Calculations on NiRhPt₂ (Cmmm, orthorhombic) with r²SCAN yield a saturation magnetic polarisation J_s of 0.36 T and a spin polarization at E_F of -19 %.